According to LAK + Landauer transport, O_i at the Σ3 (112)[1-10] STGB in CsCl-type RuAl (GB solute coverage = 4.59 atoms nm⁻²) (remark: the same calculation in r2SCAN missed its lab check on pure metals' clean boundaries) has a solute-induced increase in specific grain boundary resistance of 0.735 fΩ m², a specific resistance (resistance × area) of 1.43 fΩ m², a mean electron reflectivity of 66.1 % and a Landauer conductance per unit area of 0.4617 ×10¹⁵ S/m².
At the DFT-HSE06 level, a hydrogen substitutional on carbon in zinc-blende silicon carbide (q = +1, off-site relaxation to a geometry resembling H_i + neighboring vacancy) (remark: from a small supercell, whose images affect the defect strongly) shows a smallest eigenvalue of the on-site force-constant matrix of H of 2.8 eV/Å², a H self-force constant in the principal direction of intermediate stiffness of 3.5 eV/Å² and a H self-force constant along the stiffest principal axis of 7.4 eV/Å².
According to rev-vdW-DF2//r2SCAN+rVV10, the reaction Ru(dmbd)(CO)3 → Ru(dmbd)(CO)2* + CO* (Ru(dmbd)(CO)3 = tricarbonyl(2,3-dimethylbutadiene)ruthenium) on bare Pt(111) slab (1.07 nm² supercell) (remark: not checked against measurements; its electronic state is in doubt) has a reaction energy before product desorption, relative to the separated reactants, with the surface annealed of -3.55 eV.
At the r2SCAN + spin-orbit coupling level, Pt3Sb (I4/mmm) (r2SCAN structure) shows a Sharvin conductance per unit area through the (001) plane of 0.0703 ×10¹⁵ S/m², a Sharvin conductance per unit area through the (100) plane of 0.145 ×10¹⁵ S/m², a Sharvin conductance per unit area through the (110) plane of 0.157 ×10¹⁵ S/m², a Sharvin conductance per unit area through the (101) plane of 0.143 ×10¹⁵ S/m² and a Sharvin conductance per unit area through the (111) plane of 0.155 ×10¹⁵ S/m².
According to DFT-r2SCAN, a self-supporting film (orientation (100), thickness 3.1 nm) of cubic cobalt disilicide (CoSi$_{2}$) (Fm-3m) (conduction along [011] at 300 K, 23 layers of atoms, each face ending in silicon) (remark: not checked against measurements) has a ballistic electrical conductance per unit width with a rigid -0.2 eV shift of the Fermi level of 35.0 G₀/nm, a ballistic electrical conductance per unit width with a rigid -0.1 eV shift of the Fermi level of 33.0 G₀/nm, a ballistic electrical conductance per unit width with a rigid +0.1 eV shift of the Fermi level of 30.0 G₀/nm and a ballistic electrical conductance per unit width with a rigid +0.2 eV shift of the Fermi level of 28.4 G₀/nm.
At the transition-state theory on ωB97M(2)//PBE0-D3(BJ) with Lindemann falloff level, the gas-phase reaction Si(CH3)3(OH) → Si(CH2)(CH3)2 + H2O (remark: the same calculation in ωB97M-V missed its lab check on main-group rates; the saddle lies below the separated products) shows a log10 k (s⁻¹) at 300 °C in 100 Pa N$_{2}$ of -14.7.
At the DFT-HSE06 level, tetragonal P42/nmc HfO$_{2}$ with Al and Ta substituting 3.12% and 3.12% of the cations, respectively (fully relaxed, single Hf$_{30}$AlTaO$_{64}$ SQS) (remark: not checked against measurements; the tetragonal cell is distorted, and is tetragonal only on average; the cell is held, and may deform if free) shows a mean high-frequency relative permittivity of 4.35.
According to r2SCAN-D4//ωB97X-D3(BJ), gaseous GaMeBr (name: bromo(methyl)gallium) (remark: not checked against measurements) has an ionization energy without geometry relaxation of 8.04 eV, an adiabatic ionisation potential (AIP) of 6.97 eV, an EA_vert of 1.32 eV, an adiabatic electron affinity (AEA) of 1.83 eV and an anion vertical detachment energy of 2.22 eV.
At the harmonic transition-state theory on RPBE//rev-vdW-DF2 level, ligand loss on Rh(211) (Rh(acac)3* → Rh(acac)2* + acac*) (acac: acetylacetonate) (remark: DFT didn't follow the whole path) shows a decadic logarithm of the forward rate coefficient in s⁻¹ at 200 °C of -8.5, a decadic logarithm of the forward rate coefficient in s⁻¹ at 300 °C of -5.0, a decadic logarithm of the forward rate coefficient in s⁻¹ at 400 °C of -2.4, a log10 of the backward rate constant in site⁻¹ s⁻¹ at 300 °C and unit coverages of -18.1 and a common logarithm of the reaction probability per molecule striking the surface from the gas at 300 °C of -26.2.
According to DFT-HSE06, a vacancy of N next to interstitial H in h-BN (P63/mmc) (at the measured lattice, charge -1, spin 1/2, about Cs symmetry, nucleus: B with 3 N at 1.42 to 1.43 Å, 2.39 Å from the atom with the most spin) has a C$_{Q}$(¹¹B) of 3.59 MHz, a η$_{EFG}$ of 0.08, an atomic spin population (Voronoi partitioning) of 0.051 electrons, a l = 0 projected spin population in the atom's PAW sphere of 0.002 electrons and a spin-up minus spin-down p occupation in the atom's PAW sphere of 0.031 electrons.
According to harmonic transition-state theory on r2SCAN+rVV10//rev-vdW-DF2, RuO$_{4}$* → RuO$_{3}$* + O* on Ru(0001) precovered with 7.9 CO/nm² (surface cell area 1.02 nm²) (remark: the same calculation in rev-vdW-DF2 missed its lab check on clean surfaces' barriers) has a log10 of the backward rate constant in site⁻¹ s⁻¹ at 300 °C and unit coverages of 3.9 and a decadic logarithm of the reactive sticking coefficient at 300 °C in the absence of blocking by the layer of 0.0.
At the r2SCAN+rVV10 level, the band of the Ge-H stretch of GeH2 bonded to two Si (4 modes per cell) at the reacting site before the step H* + H* → H2(g) (with one atom from each of two neighbouring top atoms that aren't dimerised (GeH-H and GeH-H); each site atom also has an outer H) on H-terminated Si(001)-(2×1) (cell area 2.4 nm²) shows an intensity-weighted harmonic frequency ΣI_iω_i/ΣI_i of 2095 cm⁻¹, an anharmonic wavenumber ν̃_anh (Morse approximation) of 2016 cm⁻¹ and a harmonic wavenumber ν̃ of the deuterated analogue (D instead of H) of 1491 cm⁻¹.
At the ωB97M-V//ωB97X-D3(BJ) level, the gas-phase dissociative electron attachment e⁻ + Cu(NH2)(acac) → Cu(NH2)⁻ + acac (acac: acetylacetonato) (remark: not checked against measurements) shows a thermodynamic threshold energy at 0 K of 2.56 eV.
At the harmonic transition-state theory on RPBE//rev-vdW-DF2 level, the reaction Si2Cl6* → 2 SiCl3* on Si-terminated tetragonal MoSi2(112) (remark: the path may rise further; only an estimate, as no saddle converged; the reactant is unbound in this method, so this means little) shows a decadic logarithm of the forward rate coefficient in s⁻¹ at 200 °C of 1.8, a decadic logarithm of the forward rate coefficient in s⁻¹ at 300 °C of 3.6 and a decadic logarithm of the forward rate coefficient in s⁻¹ at 400 °C of 4.9.
According to PBE0-D3(BJ)//ωB97X-D3(BJ), gaseous Rh(MeCp)(C2H4) (name: (ethylene)(methylcyclopentadienyl)rhodium) (remark: not checked against measurements) has an ionization energy without geometry relaxation of 6.73 eV, an adiabatic ionisation potential (AIP) of 6.44 eV, an EA_vert of 0.52 eV, an adiabatic electron affinity (AEA) of 0.92 eV and an anion vertical detachment energy of 1.30 eV.
At the r2SCAN with HSE06 band edges level, a bromine substitutional on germanium in zinc-blende GeSi (remark: a lower state may be missing; such peaks were too low in GaN) shows a free-to-bound emission peak (radiative hole capture, initial q = 0) of 0.49 eV.